Calculated properties

Y₃Ir₄Sn₄ in Immm, no. 71
functional: r2SCAN
nearest neighbours (Ir–Sn): 2.57 Å
nearest neighbours (Y–Sn): 3.16 Å
nearest neighbours (Y–Ir): 3.22 Å